DFT results

At the DFT (PBE) level, neutral antisite Zn on the Ga sublattice (ZnGa) in IGZO in R3m (28-atom simulation cell) (remark: doubtful: the moment doesn't fit the electron count, so bands are partly filled on this k-mesh) shows a net spin magnetisation per cell of 0.811 μB and a largest atomic spin magnetic moment of 0.144 μB.
According to rev-vdW-DF2, SnPb<sub>3</sub>O<sub>4</sub> in I4mm has a cell volume per atom of 19.8 Å³ per atom.
According to DFT (PBEsol), ordered Mg<sub>0.25</sub>Zn<sub>0.75</sub>F<sub>2</sub> in Immm has an enthalpy of mixing ΔH<sub>mix</sub> from the P42/mnm end members ZnF<sub>2</sub> and MgF<sub>2</sub> of 1.440 meV atom⁻¹.
According to DFT (LDA), the beta-germanium nitride (0001) surface in P6<sub>3</sub>/m (slab thickness = 7.7 Å) (remark: doubtful: it includes the strain energy of another functional's geometry) has a surface energy per unit area of 2.32 J m-2.
At the DFT (r2SCAN) level, Sc<sub>3</sub>BiO<sub>4</sub>Se<sub>2</sub> in Amm2 (remark: doubtful: it includes the strain energy of another functional's geometry) shows a ΔH<sub>f</sub> of -2.62 eV per atom.
According to DFT (PBEsol), an As atom occupying a S lattice site (AsS) in a sheet of ordered WSe<sub>1.5</sub>S<sub>0.5</sub> (As doping level: 25%) (remark: doubtful: the moment doesn't fit the electron count, so bands are partly filled on this k-mesh) has a net spin magnetisation per cell of 0.547 μB and a largest atomic spin magnetic moment of 0.064 μB.
At the DFT (PBEsol) level, the zinc-blende TlBi (110) surface (slab thickness = 14.5 Å) shows a work function φ of 4.22 eV.
At the DFT (PBEsol) level, the ordered Mg<sub>0.5</sub>Hg<sub>0.5</sub>O (11-20) surface in P3m1 (slab thickness = 5.1 Å) shows an average nearest-neighbor distance of 1.954 Å, a film thickness t from the outermost nuclear positions of 3.631 Å and a minimum nearest-neighbour distance of 1.876 Å.
According to rev-vdW-DF2, a sheet of InGaS2 in R3m (3 layers) (remark: doubtful) has an ionization potential of 6.49 eV.
At the HSE03 level, titanium disulfide in I-42d shows a calculated E<sub>g</sub> of 2.02 eV. When TiS2 (P-3m1) is measured, the band gap is 0.2 eV (approximate, degenerate semiconductor).
At the DFT (PBEsol) level, a two-dimensional (2D) nanosheet of HfPtS<sub>2</sub>Se<sub>2</sub> in Pm (1-layer slab) shows a directionally averaged hole effective mass (harmonic mean) of 0.304 mₑ.
At the DFT (PBEsol) level, Fe<sub>3</sub>Co<sub>3</sub>NiPd<sub>2</sub> in P31m shows a calculated density of 9.636 g/cm3, an average nearest-neighbor distance of 2.490 Å, a cell parameter a of 4.435 Å, a lattice parameter c of 6.229 Å, a mean interatomic distance between palladium and its 12 nearest neighbouring atoms of 2.579 Å and a mean interatomic distance between nickel and its 12 nearest neighbouring atoms of 2.568 Å.
According to HSE06@PBE, the (10-11) surface of C in R-3 (13.4 Å film, hydrogen-capped) has an E<sub>vac</sub> − E<sub>CBM</sub> of 0.81 eV.
At the PET-MAD-S 1.6 (machine-learned potential) level, PtIr2Au3 in P4mm shows a bulk elastic modulus of 175 GPa.
According to DFT (PBEsol), ordered HfSn<sub>0.5</sub>Si<sub>0.5</sub>O<sub>4</sub> in I-4m2 has a ΔH<sub>f</sub> of -2.86 eV per atom.
At the HSE06@PBE level, a neutral Se monovacancy (VSe) (site 3 of 3) in a sheet of WSSe (27-atom simulation cell) (remark: doubtful) shows an ionization potential of 5.70 eV.
At the DFT (PBE) level, the Ni<sub>3</sub>Fe (100) surface in Pmmn (slab thickness = 4.1 Å) shows a net spin moment of 1.24 Bohr magnetons per atom.
According to PET-MAD-S 1.6 (machine-learned potential), AuCuSn<sub>2</sub> in Imm2 has a G<sub>VRH</sub> of 27.24 GPa and a Young's modulus (Voigt–Reuss–Hill average) of 73.53 GPa.
According to DFT (r2SCAN), an As atom occupying a Sb lattice site (AsSb) (7-fold site) in Ir3Ge7-type molybdenum antimonide (1/28 substitution) (remark: doubtful) has an average DOS within approximately ±0.4 eV of the Fermi level of 0.690 states/eV per atom.
According to DFT (r2SCAN), a neutral Ti monovacancy (VTi) (site 2 of 2) in Ti<sub>3</sub>GeO<sub>8</sub> in P2/m (48-atom simulation cell) (remark: doubtful: the moment doesn't fit the electron count, so bands are partly filled on this k-mesh) has a net spin magnetisation per cell of 2.584 μB and a largest atomic spin magnetic moment of 0.187 μB.
At the r²SCAN+rVV10 level, YRe2SiC in Cmcm (remark: doubtful: it includes the strain energy of another functional's geometry) shows a ΔH<sub>f</sub> of -0.55 eV per atom.
At the PET-OMat-S (machine-learned potential) level, the InGa<sub>2</sub>P<sub>3</sub> (11-20) surface in P3m1 (slab thickness = 3.9 Å) shows a surface energy per unit area of 0.50 J m-2.
At the DFT (PBE) level, the (100) surface of NbNO in I41md (3.9 Å film) shows an E<sub>vac</sub> − E<sub>CBM</sub> of 4.90 eV.
According to DFT (PBEsol), beta-gold monoselenide in C2/m has a minimum nearest-neighbour distance of 2.447 Å.